Simulation summary

At the DFT-r2SCAN level, monoclinic Cd3HgZn2Te6 in Pm shows a unit-cell parameter a of 7.855 Å, a b-axis lattice constant of 4.522 Å and a length of lattice vector c of 11.12 Å.
According to DFT-r2SCAN, Ge-site Al (next to 6 Fe and 3 Mn) in trigonal MnFeGe in P31m (1 in 9) has a unit-cell parameter a of 6.599 Å, a length of lattice vector c of 3.146 Å, an average distance from the dopant site to its 9 nearest neighbors of 2.456 Å and a per-atom volume change ΔV/V_0 of 0.586 %.
At the DFT-r2SCAN level, Pd-site Co in cubic PdZn7 in Fm-3m (1 in 4) shows a unit-cell parameter a of 7.603 Å, an average distance from the dopant site to its 12 nearest neighbors of 2.628 Å and a per-atom volume change ΔV/V_0 of -1.330 %.
According to r²SCAN+rVV10, monoclinic Ge8S3Se4Te in Pm has a unit-cell parameter a of 9.040 Å, a b-axis lattice constant of 3.771 Å and a length of lattice vector c of 10.99 Å.
According to DFT-r2SCAN, tetragonal ZrGaAl2 in I4/mmm has a unit-cell parameter a of 3.912 Å and a length of lattice vector c of 9.123 Å.
According to DFT-PBEsol, tetragonal Y2ScGa2 in P4/mbm has a unit-cell parameter a of 7.393 Å and a length of lattice vector c of 4.213 Å.
According to r²SCAN+D3(BJ), monoclinic Ta7Se12 in C2/m has a unit-cell parameter a of 5.951 Å, a b-axis lattice constant of 10.31 Å, a length of lattice vector c of 13.10 Å, a mass density of 9.256 g/cm3, an average nearest-neighbor distance of 2.570 Å and a conventional-cell β of 98.72 degrees.
At the DFT-r2SCAN level, Al-site Sn in cubic ZrCu4Al in F-43m (1 in 4) shows a unit-cell parameter a of 6.954 Å, an average distance from the dopant site to its 16 nearest neighbors of 2.958 Å and a per-atom volume change ΔV/V_0 of 1.745 %.
According to r²SCAN+D3(BJ), HfZrSeTe3 in Cm has a unit-cell parameter a of 14.97 Å, a b-axis lattice constant of 3.930 Å, a length of lattice vector c of 6.795 Å, a mass density of 6.817 g/cm3, an average nearest-neighbor distance of 2.774 Å and a conventional-cell β of 116.9 degrees.
At the DFT-r2SCAN level, Ca-site Na in tetragonal Ca2Pt3CuGa4 in P-4m2 (1 in 8) shows a unit-cell parameter a of 4.240 Å, a length of lattice vector c of 10.29 Å, an average distance from the dopant site to its 16 nearest neighbors of 3.283 Å and a per-atom volume change ΔV/V_0 of -0.263 %.
According to DFT-r2SCAN, tetragonal Pb2CdSnTe4 in P4mm has a unit-cell parameter a of 4.535 Å and a length of lattice vector c of 12.69 Å.
At the r²SCAN+rVV10 level, TlSnCl3 in P-1 shows a unit-cell parameter a of 4.111 Å, a b-axis lattice constant of 8.458 Å and a length of lattice vector c of 8.514 Å.
According to DFT-HSE06, a freestanding sheet of TaGaOCl4 has a unit-cell parameter a of 3.898 Å, a b-axis lattice constant of 7.209 Å and a thickness t measured between outermost atomic centres of 3.335 Å.
According to DFT-r2SCAN, Mg2RuIrZn2 in Pm has a unit-cell parameter a of 3.004 Å, a b-axis lattice constant of 4.328 Å, a length of lattice vector c of 6.943 Å, a mass density of 8.904 g/cm3, an average nearest-neighbor distance of 2.663 Å and an average distance from Mg to its 12 nearest neighbors of 2.767 Å.
According to DFT-r2SCAN, TaP in I41md has a unit-cell parameter a of 3.322 Å, a length of lattice vector c of 11.41 Å, a mass density of 11.18 g/cm3, an average nearest-neighbor distance of 2.525 Å and a minimum interatomic distance of 2.525 Å. Measurements on it find a = 3.318, c = 11.347 Å (body-centered tetragonal) and a density of 11.143 g/cm³ (X-ray).
According to DFT-r2SCAN, W-site Bi (site 3 of 3) in tetragonal HfW3N2 in P4mm (16.7% Bi) has a unit-cell parameter a of 3.208 Å, a length of lattice vector c of 7.905 Å and a per-atom volume change ΔV/V_0 of 7.857 %.